First-principles data

junction between SrTiO3 and SrTi0.5Hf0.5O3 on SrTi0.5Hf0.5O3(001)
functional: a dielectric-dependent hybrid + SOC
remark: this method failed a lab check: barrier for electrons
electron barrier from the first layer into the second: 0.815 eV

trigonal BaMg₂As₂(101̄1) with a cubic PbSe(100) overlayer
functional: r2SCAN+rVV10
work of separation: 0.78 J/m²
shortest distance across: 2.64 Å
interface dipole: 0.94 eV

amorphous Ti₀.₄Zr₀.₆O₂/4H-SiC
functional: r2SCAN with hybrid band edges
remark: a learned potential made the glass; this method failed a lab check: barrier for electrons
electron barrier: -0.163 eV

amorphous Al0.7Y0.3O1.09N0.27 on GaN
functional: dielectric-dependent PBE0
remark: a learned potential made the glass
calculated insulator gap: 5.263 eV

rutile-type MgF₂(101)–Rh(111) interface
functional: r2SCAN+rVV10
remark: this method failed a lab check: a work of adhesion's change between two substrates
work of separation: 0.57 J/m²
work of adhesion (at most twice the metal's surface energy): 0.57 J/m²
contact angle: 142 degrees

orthorhombic Sr₂Si(100) with a δ-Ni₂Si(001) overlayer
functional: r2SCAN+rVV10
remark: this method failed a lab check: work of separation
work of separation: 1.97 J/m²

tetragonal AgInS₂(110)/tetragonal ZnSnAs₂(110)
functional: r2SCAN+rVV10 with HSE06 band edges
remark: not checked against measurements
valence offset (film less substrate): -0.93 eV
conduction offset (film less substrate): -0.12 eV

I4/mmm Sr4P2O(110) on P63mc CdS(10-10)
functional: r2SCAN+rVV10
work of separation: 0.82 J/m²
shortest distance across: 2.55 Å
interface dipole: -2.22 eV

Sr-ended orthorhombic perovskite-type SrHfO₃(010)–V(110) interface
functional: r2SCAN+rVV10 with HSE06 band edges
electron barrier: 1.29 eV

MoSi₂/InAlP₂(110)
functional: r2SCAN
interface energy: 1.87 J/m²

film of Zr₃Zn on amorphous HfO₂
functional: r2SCAN with HSE06 band edges
remark: a learned potential made the glass; doubtful
hole barrier: 4.336 eV

tetragonal ZnSiAs₂(110)/cubic ZnSe(110)
functional: r2SCAN+rVV10 with HSE06 band edges
remark: not checked against measurements
valence offset (film less substrate): 0.87 eV
conduction offset (film less substrate): 0.22 eV

Fm-3m Ir2P(110) on R-3m B13C2(01-12)
functional: r2SCAN+rVV10
work of separation: 4.07 J/m²
shortest distance across: 1.93 Å
contact potential: 0.06 eV

a-SiO₂/largely crystalline HfO₂ stack with a dipole layer of 50% Ag/50% Sr oxide, 10.9×10¹⁴ cations cm⁻²
functional: r2SCAN
remark: a learned potential made the glass; this method failed its lab check
threshold shift: -1.502 V
added thickness: 3.344 Å
energy per cation from its crystalline oxide: -0.480 eV

Zn in place of Ga at the interface of Pt(001) on GaAs(001), 1.56×10¹⁴ per cm²
functional: r2SCAN
remark: an idealized interface; this method failed its lab check on Si and Ge
energy relative to the main interface site (in place of Ga, in the interior of GaAs): 0.46 eV
energy relative to the main interface site (in place of Ga, in the seventh atomic layer of GaAs): 0.35 eV
energy relative to the main interface site (in place of Ga, in the third atomic layer of GaAs): 0.00 eV
energy relative to the main interface site (in place of Ga, in the first atomic layer of GaAs): 0.21 eV

Zr₂Si/AlN(0001)
functional: r2SCAN with HSE06 band edges
remark: this method failed its lab check
electron barrier: 2.50 eV
hole barrier: 3.10 eV

R-3m Bi(01-12) on Pnna SnWO4(110)
functional: r2SCAN+rVV10
remark: this method failed a lab check: work of separation
work of separation: 0.39 J/m²

hexagonal MoSe₂(0001) with an orthorhombic LaInO₃(110) overlayer
functional: r2SCAN+rVV10
work of separation: 0.36 J/m²
shortest distance across: 3.17 Å
interface dipole: -0.30 eV

Bi in place of Si at the interface of PtSi(110) on Si(111), 0.65×10¹⁴ per cm²
functional: r2SCAN
remark: an idealized interface; this method failed its lab check
segregation energy (from the interior of Si): -1.37 eV
segregation energy (from the interior of PtSi): -2.07 eV
shift of the electron barrier (doped less clean): -0.03 eV

P replacing Si at the interface between Si(110) and SiO₂, abrupt interface structure, sheet concentration of 1.59×10¹⁴ atoms/cm²
functional: HSE06
remark: a nearly equal site gives another shift; energies inside the oxide are probably several eV too high; an idealized interface; this method failed its lab check
energy relative to the main interface site (in place of Si, in the interior of Si): 0.00 eV
energy relative to the main interface site (in place of Si, in the second atomic layer of Si): 0.00 eV
energy relative to the main interface site (in place of Si, in the interior of SiO2): 4.46 eV

cubic Si(100)/rhombohedral CdCN₂(011̄2)
functional: r2SCAN+rVV10 with HSE06 band edges
valence offset (film less substrate): 1.89 eV
conduction offset (film less substrate): -0.60 eV

tetragonal CuInSe₂(101)/chalcopyrite MgGeAs₂(101), fit 2
functional: r2SCAN+rVV10
remark: this method missed its lab check
valence offset (film less substrate): -0.10 eV
conduction offset (film less substrate): -1.31 eV

Pd₅B₂/3C-SiC(110)
functional: r2SCAN
interface energy: 1.66 J/m²

fcc Th(100)/tetragonal HgI₂(001)
functional: r2SCAN+rVV10 with HSE06 band edges
remark: this method failed a lab check: a barrier's change between two metals on one substrate
electron barrier: 0.03 eV
hole barrier: 1.73 eV

junction between Al₀.₉₃₇₅In₀.₀₆₂₅As and AlP₀.₄₃₇₅As₀.₅₆₂₅ on GaAs(001)
functional: HSE06 + SOC
electron barrier from the first layer into the second: -0.234 eV
hole barrier from the first layer into the second: 0.224 eV
calculated first layer's gap: 1.923 eV
calculated second layer's gap: 1.914 eV

VP/O-terminated diamond(111)
functional: r2SCAN with HSE06 band edges
remark: this method failed its lab check
electron barrier: 3.34 eV
hole barrier: 1.96 eV

monolayer MoTe2 on TaS2
functional: r2SCAN+rVV10 with HSE06 band edges
remark: this method failed a lab check: a barrier's change between two contacts, against spectra
electron barrier: 1.394 eV
hole barrier: -0.018 eV

β-FeSi₂(110) with a hexagonal La(0001) overlayer
functional: r2SCAN+rVV10
shortest distance across: 2.92 Å
interface dipole: -1.55 eV

hexagonal YGa₂(101̄1)/hexagonal Si₃N₄(101̄0)
functional: r2SCAN+rVV10 with HSE06 band edges
remark: this method failed a lab check: a barrier's change between two metals on one substrate
electron barrier: 3.06 eV
hole barrier: 2.73 eV

ML GaTe on an In(101) electrode
functional: r2SCAN+rVV10 with HSE06 band edges
remark: this method failed a lab check: a barrier's change between two contacts, against spectra
electron barrier: 0.415 eV
hole barrier: 1.708 eV

amorphous HfSnO₄/GaN
functional: dielectric-dependent PBE0
remark: a learned potential made the glass
calculated insulator gap: 4.340 eV

antifluorite Li₂O(111) with a hexagonal Zr₅Al₃C(0001) overlayer
functional: r2SCAN+rVV10
shortest distance across: 2.04 Å
interface dipole: 1.88 eV